Calculated properties

r2SCAN+D3(BJ) gives monoclinic SnGeAs2 (space group Cm) a volume per atom of 26 Å^3/atom. PET-OMAD-S (machine-learned potential) predicts that trigonal CsMgRhCl6 (space group P312) (remark: without LO-TO splitting) has a top zone-centre optical mode of 330 cm^-1. r2SCAN+SOC gives orthorhombic Na2AgF3 (space group Immm) an average electron effective mass of 0.56 m0. r²SCAN gives tetragonal TiNbMoZn (space group P4mm) (-1% uniaxial strain parallel to [001]) a unit-cell edge length a of 3.268 Å, a cell parameter along the c axis of 5.965 Å, a volumetric mass density of 7.872 g/cc, a mean nearest-neighbour distance of 2.731 Å, a shortest Mo nearest-neighbour distance of 2.727 Å and a longest Mo bond length in the first coordination shell of 3.268 Å. BEEF-vdW gives monoclinic In2Ga4N4SbAs (space group C2) a heat of formation of 0.0 eV per atom. rVV10 predicts that monoclinic InSbSTe2 (space group C2/m) has a heat of formation of -0.3 eV per atom. GGA-PBEsol predicts that orthorhombic GeS2 (space group Pna2_1) (remark: without LO-TO splitting) has a top zone-centre optical mode of 408 cm^-1. EAM (force field) predicts that rhombohedral Ta4Mo (space group R-3m) has a volume per atom of 17 Å^3/atom. SevenNet-l3i5 (machine-learned potential) gives cubic Ru2MnGa (space group Fm-3m) (lattice fixed to that of Co2MnGa) (remark: without LO-TO splitting) a top zone-centre optical mode of 272 cm^-1. GGA-PBEsol gives tetragonal Ti2Ru3Al (space group P4/mmm) (+2.4% (001) biaxial strain) a volume per atom of 14 Å^3/atom. optPBE-vdW predicts that trigonal Cu2Al3 (space group P-3m1) (remark: without LO-TO splitting) has a top zone-centre optical mode of 329 cm^-1. HISS predicts that Sc4InN2S (space group P-6m2) (on the lattice of Sc4InC2S) has a density of states N(E) averaged over approximately E_F ± 0.2 eV of 0.388 states/eV per atom. GGA-PBEsol predicts that orthorhombic RhPt3 (space group Pmmm) has a volume per atom of 15 Å^3/atom. HISS predicts that rhombohedral Na2MoBr6 (space group R-3) has a largest local magnetic moment (spin contribution) of 1.696 μ_B. GGA-PBEsol gives rhombohedral Ga4Al3Sb4As3 (space group R3m) a heat of formation of -0.2 eV per atom. HSE06+D3 predicts that trigonal Sn3S2Se4 (space group P-3m1) (biaxially strained by +4.5% in the (0001) plane, cell otherwise fixed) has a computed bandgap energy of 1.5 eV.